Calculated properties

Compound, Space group, Theory, DOS near E_F (about ±0.2 eV) [states/eV per atom], Average Fermi velocity [10⁵ m/s]
orthorhombic CdGaMgTi, Pmmm, vdW-DF2, 0.578, 3.734